Simulation summary

According to PET-MAD-S 1.6+D3(BJ) (machine-learned potential), monoclinic K2TaNbO6 in Pm ((001)-plane biaxial strain: -3%) has a total energy per atom referenced to zero strain of 20.25 meV per atom and an average in-plane stress (tensile positive) of -8.873 GPa.

According to GGA-PBEsol, Ta4OsFe2Ir in R-3m (-3.6% uniaxial strain along [0001], other dimensions held) has a DOS near EF (about ±0.2 eV) of 0.806 states/eV per atom, a spin polarization P close to the Fermi level of 27.42 %, a maximum spin magnetic moment on a single atom of 1.620 Bohr magnetons, a total energy per atom referenced to zero strain of 25.88 meV per atom and an applied uniaxial stress (σ > 0 for tension) of -15.97 GPa.